{"formula": "silicon", "case": "Ag_Si center, charge 0, spin 1/2, about Cs symmetry, nucleus: Ag with 4 Si at 2.45 to 2.48 Å, part of the defect, 2.47 Å from the atom with the most spin", "xc": "r²SCAN on HSE06 geometries", "remark": "not the lowest state that a search found; not HSE06's ground state; may be spin-contaminated; sensitive to the k-mesh", "atomic spin population (Voronoi partitioning) [electrons]": 0.148}